Simulation summary

Ta3V4Sn (space group P4/mmm), neutral Sn vacancy, 32-atom cell, from the pure elements by HSE (remark: doubtful: it includes the strain energy of another functional's geometry) -> formation energy 4.78 eV
Bi4SnCa2 (space group #139), neutral vacancy on the Bi sublattice, 28-atom cell, from the pure elements by SOGGA (remark: doubtful: it includes the strain energy of another functional's geometry) -> formation energy 1.11 eV
WSi4C5 (space group #160), neutral W self-interstitial, 40-atom cell, from the pure elements by r²SCAN -> formation energy 4.83 eV
Zr2Ta4C5Si (space group Pm), neutral Ta vacancy (6-fold site), 24-atom cell, from the pure elements by GGA-PBEsol -> formation energy 5.50 eV
Zr2HfN (space group #36), neutral vacancy on the N sublattice, 32-atom cell, from the pure elements by r²SCAN -> formation energy 4.17 eV
ReVMo2Te8 (space group #44), neutral vacancy on the Te sublattice (site 3 of 4), 24-atom cell, from the pure elements by SCAN+rVV10 (remark: doubtful: it includes the strain energy of another functional's geometry) -> formation energy 2.99 eV
Pd13Pt3 (space group #38), neutral vacancy on the Pd sublattice (site 4 of 7), 32-atom cell, Pd-rich by HSE (remark: doubtful: it includes the strain energy of another functional's geometry) -> formation energy 1.39 eV
W5Ta3C3N5 (space group #6), neutral vacancy on the C sublattice (next to 3 Ta and 2 W), 32-atom cell, from the pure elements by PET-MAD-S 1.6 (machine-learned potential) (remark: doubtful: it relaxed to a cell whose proportions differ from the given one's by over 8%) -> formation energy 1.69 eV
K2NaInI4 (space group P2/m), neutral K vacancy (site 1 of 2), 32-atom cell, from the pure elements by GGA-PBEsol -> formation energy 2.90 eV
SnCuNi2 (space group #123), neutral vacancy on the Ni sublattice, 32-atom cell, from the pure elements by HSE (remark: doubtful: it includes the strain energy of another functional's geometry) -> formation energy 0.93 eV
Al2FeBiO6 (space group #146), neutral vacancy on the Al sublattice (site 2 of 2), 40-atom cell, from the pure elements by HSE (remark: not the ground state; doubtful: it includes the strain energy of another functional's geometry) -> formation energy 11.39 eV
ZrHf3O (space group #1), neutral vacancy on the Zr sublattice (12-fold site), 30-atom cell, from the pure elements by MACE-MPA-0 (machine-learned potential) -> formation energy 2.99 eV